Pt at the Σ3 (112)[1-10] symmetric tilt grain boundary of bcc Mo, substitutional at the most open Mo site, one solute per 0.73 nm² | DFT-r2SCAN (remark: this method missed its lab check) | segregation energy from a substitutional site in bulk Mo (negative if bound) -0.57 eV